First-principles data

Fm-3m Al(110) on Pnnm RuSb2(110) by r2SCAN+rVV10 with HSE06 band edges (remark: this method failed a lab check: a barrier's change between two metals on one substrate) => φBn -0.0439 eV, φBp 0.566 eV
Sb(0001)–TiO2-ended BaTiO3(001) interface by r2SCAN+rVV10 with HSE06 band edges => φBn 0.558 eV